DFT results

With r2SCAN, we obtain for Ge substituting for Ga in Ta2GaC MAX phase (P63/mmc) (1 in 8) an a-axis length of 3.116 Å, a cell length c of 13.48 Å, an average nearest-neighbor distance at the 12-coordinate dopant site of 2.950 Å and a relative change in mean atomic volume of -0.003 %.
With PBEsol, we obtain for Eu2Hf2O7 pyrochlore an electronic DOS in a window of about ±0.4 eV centered on the Fermi energy of 0.798 states/eV per atom, a near-E_F spin polarization of 99.64 % and a maximum local spin moment of 6.077 μ_B.